Computed values

At the HSE06 hybrid DFT level, interstitial H near the interface between nitrided SiO2 and the (11-20) face of 4H-SiC (z = 4.9 Å into a-SiO2 (z = 0 at interface 2), nearest bonded atoms 1 O at q = +1 and 1 Si at q = -1) (remark: one site in one model; a metastable level; its depth differs with its charge; this method missed its lab check; includes rebonding) shows a vertical level above valence band of 4H-SiC (charge -1 to 0) of -0.23 eV, a relaxation energy after the vertical transition (charge -1 to 0) of 1.87 eV and a mass-weighted displacement ΔQ between the charge states (0/-1) of 6.0 amu^½ Å.
At the HSE06 hybrid DFT level, a near-interfacial C_i defect in the Al2O3-on-4H-SiC(0001) structure (2.8 Å into the amorphous Al2O3 from interface 1, the Si face, (0001), of 4H-SiC against Al2O3, bonded to 1 Al + 2 O at charge +2, bonded to 2 Al + 1 H + 1 O at charge -2) (remark: one site in one model; its rebonding leaves an atom further out short of a bond; the defect moves or rebonds away from this site; this method missed its lab check) shows a vertical level above valence band of 4H-SiC (charge -1 to 0) of 0.89 eV, a relaxation energy after the vertical transition (charge -1 to 0) of 0.98 eV and a mass-weighted displacement ΔQ between the charge states (0/-1) of 2.2 amu^½ Å.